Calculated properties

Compound & Symmetry & Method & Elastic constant C44 [GPa] & Poisson's ratio (Hill average) & Longitudinal speed of sound in a polycrystal [km/s] & Transverse speed of sound in a polycrystal [km/s] & Elastic Debye temperature [K] \\
\hline
KScTe4 & P4/nbm & hybrid DFT (HSE06) & 10.71 & 0.254 & 3.307 & 1.900 & 197.3 \\
La2Pt2SbP & P3m1 & PET-OMat-S (machine-learned potential) & 31.43 & 0.352 & 3.727 & 1.779 & 207.7 \\
PdAl$_4$Si & No. 141 & PET-MAD-S 1.6 (machine-learned potential) & 37.39 & 0.344 & 6.044 & 2.949 & 380.9 \\
La$_4$AsTe$_3$ & No. 166 & PET-MAD-S 1.6 (machine-learned potential) & 46.32 & 0.281 & 3.886 & 2.144 & 222.3 \\